Formula & Symmetry & Method & r2SCAN-calculated K$_{Reuss}$ at 300 K [GPa] \\
\hline
SrBe$_2$N$_2$ & I4/mcm, No. 140 & r2SCAN, Reuss's bound at 300 K & 92.8 \\
MgNi$_3$P$_2$ & C2/m, No. 12 & r2SCAN, Reuss's bound at 300 K & 149.4 \\
Sc$_5$Si$_2$Te$_2$ & Cmcm, No. 63 & r2SCAN, Reuss's bound at 300 K & 58.3 \\
orthorhombic perovskite PrRuO$_3$ & - & r2SCAN, Reuss's bound at 300 K & 187.7 \\